First-principles data

PET-MAD-S 1.6 (machine-learned potential) gives Ge3Sn3P2N6 (space group P-6) a B_0 of 89 GPa.
PET-OMat-S (machine-learned potential) predicts that Fe3CoPdNi (space group Cm) has a B_0 of 154 GPa.
MACE-MPA-0 (machine-learned potential) gives Pd6NiPtGe4Si4 (space group Cm) a B_0 of 130 GPa.
SevenNet-0 (machine-learned potential) predicts that Ga5PAs2Sb2 (space group R3m) has a B_0 of 48 GPa.
PET-MAD-S 1.6 (machine-learned potential) predicts that Hf6C5 (space group C2/m) has a B_0 of 183 GPa.
DFT-r2SCAN predicts that MgZnGe4O10 (space group Amm2) has a B_0 of 193 GPa.
DFT-PBE gives In3Al2As4Sb (space group R3m) a B_0 of 51 GPa.
PET-OMat-S (machine-learned potential) predicts that Ga3AlAsP2Sb (space group Pmm2) has a B_0 of 62 GPa.
DFT-PBEsol gives MgCd3SSeTe2 (space group Pmm2) a B_0 of 46 GPa.
PET-OMAD-S (machine-learned potential) gives In4GaP2Sb3 (space group Cm) a B_0 of 50 GPa.
PET-MAD-S 1.6+D3(BJ) (machine-learned potential) predicts that Sb2STe2 (space group C2/m) has a B_0 of 29 GPa.
PET-OMat-S (machine-learned potential) predicts that VNbCN (space group P3m1) has a B_0 of 290 GPa.
DFT-PBEsol predicts that VTaC2 (space group P4/mmm) has a B_0 of 329 GPa.
PET-MAD-S 1.6 (machine-learned potential) predicts that AlIn3Ga2P2Sb4 (space group C2) has a B_0 of 52 GPa.
PET-OMat-S (machine-learned potential) predicts that InB2Al3N6 (space group P1) has a B_0 of 170 GPa.
PBE+D3(BJ) predicts that Zr2S2SeTe (space group Pm) has a B_0 of 33 GPa.
PET-OMat-S (machine-learned potential) gives Ca3SSe2 (space group P-6m2) a B_0 of 49 GPa.
GFN1-xTB (tight binding) predicts that Ga8AlInAs10 (space group P-4) has a B_0 of 58 GPa.
GFN1-xTB (tight binding) predicts that In4AsP3 (space group Cm) has a B_0 of 64 GPa.
DFT-PBE predicts that ScBiAl2O6 (space group R3) has a B_0 of 154 GPa.
MACE-MPA-0 (machine-learned potential) predicts that Tl3VSe3S (space group R3m) has a B_0 of 24 GPa.
EAM (force field) predicts that W2Mo5 (space group R-3m) has a B_0 of 296 GPa.
EAM (force field) predicts that CsCl-type AlCo has a B_0 of 131 GPa. Experimentally, it has a bulk modulus of 162 GPa (CsCl type).
Stillinger-Weber (force field) predicts that Hg2ZnTe2S (space group Cm) has a B_0 of 54 GPa.